WC run on GaInTe5 (I-4) (remark: doubtful) finished: mean electron mass = 0.17 electron masses